Crystal	Symmetry	Case	Theory	Remark	Result
NiF3	R-3, rhombohedral	element: Ni	r²SCAN+U (U by linear response)	-	energy gap at the r²SCAN+U level with its own on-site U and no intersite V 0.98 eV
Ho3Au4	R-3	-	PBE	4f moments left out	net spin moment 0.00 Bohr magnetons per atom
Rb2CuGaBr6	I4/m, tetragonal	-	r²SCAN+rVV10	-	formation energy from the elements -1.22 eV atom⁻¹
Ca2MnRuGe2	P4/nmm, tetragonal	-	PBE	-	PBE magnetic polarization μ_0M 0.00 T
K2NiIO6	P1, triclinic	double counting: following, kelvin: 600	PBEsol+DMFT at 600 K	-	magnetic-ion contribution to the states at the poorer edge of that gap 46 %
NbFeSb	P63mc, hexagonal	spin-paired calculation	r2SCAN	-	cell volume per atom 17.1 Å³ per atom
LaCuAu	P63/mmc, hexagonal	-	r2SCAN	-	mass per unit volume 9.79 g/cm^3; formation energy ΔEcp relative to the most competing phases 5 meV atom⁻¹; E_coh per atom 4.35 eV atom⁻¹; DOS at EF 0.65 per eV per atom
(P4S4)(NH3)2	P1, triclinic	gap: HSE06, wavelength: 589, thickness: 500	r²SCAN+D4 with independent particles and HSE06's gap, at long wavelengths	-	long-wavelength refractive index (IPA) 2.15; long-wavelength birefringence in the independent-particle approximation 0.074
Cs2Ba3GeCl4	Immm, orthorhombic	-	HSEsol	-	cell volume per atom 37.5 Å³ per atom
NiTcF6	P-31c, trigonal	-	r²SCAN+U	-	computed electronic band gap 2.62 eV
Na3Fe2O2S2	C2/c, monoclinic	-	r2SCAN	-	mass per unit volume 3.11 g/cm^3; formation energy ΔEcp relative to the most competing phases 4 meV atom⁻¹; E_coh per atom 4.06 eV atom⁻¹
Ta2Nb3VN3	Cm, monoclinic	-	PBEsol	-	net spin moment 0.00 Bohr magnetons per atom
Mn(BF4)F2	P21	-	r²SCAN+U+rVV10	-	cell volume per atom 11.8 Å³ per atom
TiMn2N	P4/nmm, tetragonal	-	r²SCAN+rVV10	-	formation energy from the elements -0.96 eV atom⁻¹
Ac2O2(CN2)	Cmce, orthorhombic	-	PBE	-	mass per unit volume 7.54 g/cm^3; E_coh per atom 6.63 eV atom⁻¹
Li4Y3Mg2Si5	Immm, orthorhombic	-	PBE	-	computed electronic band gap 0.00 eV